Simulation summary

- HfI<sub>4</sub> on the clean Ta-terminated (0001) surface of θ-TaN, intact molecule, surface coverage 1.12 nm^-2: vdW-DF2 (remark: the same calculation in r2SCAN+rVV10 missed its lab check; partly dissociated, with a bond stretched by over 18%; the surface is metastable, as it has a lower form) energy of adsorption, negative when adsorption is favorable -3.13 eV